Y-doped polar orthorhombic ZrO₂ (Pca2₁) with Y on 6.25% of cation sites and charge-compensating vacancies on 1.56% of O sites, ε_biax = -2%, (001) film, one Zr₃₀Y₂O₆₃ SQS, monodomain, axes: 1 long, 3 along P (P = 0 in fluorite) by DFT (PBEsol) (remark: not checked against measurements) => piezoelectric constant e31 -0.31 C/m², piezoelectric constant e32 -1.83 C/m², piezoelectric constant e15 0.03 C/m², piezoelectric constant e24 0.89 C/m²
polar orthorhombic (Pca21) Hf0.5Zr0.5O2 with La on 6.25% of the cation sites and compensating vacancies on 1.56% of the O sites, (001) film at -3% biaxial strain, one quasi-random Hf15Zr15La2O63 cell, single domain, axis 1 the long one and 3 along the polarization as counted from fluorite by DFT (LDA) (remark: not checked against measurements) => piezoelectric constant e31 -0.24 C/m², piezoelectric constant e32 -1.61 C/m², piezoelectric constant e15 0.13 C/m², piezoelectric constant e24 0.84 C/m²
polar orthorhombic (Pca21) HfO2 with Gd on 6.25% of the cation sites and compensating vacancies on 1.56% of the O sites, (111) film at +3% biaxial strain, one quasi-random Hf30Gd2O63 cell, single domain, axis 1 the long one and 3 along the polarization as counted from fluorite by DFT (r2SCAN) (remark: not checked against measurements) => piezoelectric constant e31 -6.00 C/m², piezoelectric constant e32 -3.51 C/m², piezoelectric constant e15 -0.78 C/m², piezoelectric constant e24 0.57 C/m²
wurtzite AlN co-doped with Li (16.7% of cation sites) and Ta (16.7% of cation sites), unstressed single-domain crystal, disorder represented by a single Al₃₂Li₈Ta₈N₄₈ quasirandom cell by DFT (LDA) (remark: not checked against measurements) => piezoelectric constant e31 -1.01 C/m², piezoelectric constant e15 -0.12 C/m², piezoelectric constant e31,f of a clamped film -5.66 C/m²